Calculated properties

Crystal; System; Method; Remark; Reactive adsorption energy from the gas (negative if exothermic) [eV]
MeCHO adsorbed on Si(100)-(2×1), with one OH and one H on each dimer, and every OH on the same side of the row; coverage 0.85 per nm², reacted: its O on 1 Si, 1 of its C on 1 Si, inserted into a surface bond, and in the surface 1 Si-Si bond opened; rev-vdW-DF2//r2SCAN+rVV10; "not checked against measurements; other products may be lower"; -1.61
CO₂/a-SiO₂ with 4.1 surface OH groups per nm²; coverage 0.69 per nm², reacted: its C on 1 O, 1 of its O on 1 Si, inserted into a surface bond, and in the surface 1 Si-O bond opened; RPBE-D3//r2SCAN+rVV10; "the same calculation in r2SCAN+rVV10 missed its lab check; one small patch, and a learned potential made the glass; the surface is metastable, as it has a lower form; other products may be lower"; -0.11